DFT results

At the SevenNet-0 (machine-learned potential) level, IrLa$_{2}$O$_{7}$Y (No. 40) (remark: doubtful: the cell and its end members may not have kept one structure) shows an energy of mixing from La3IrO7 and Y3IrO7 in the Cmcm structure of -8.063 meV/atom.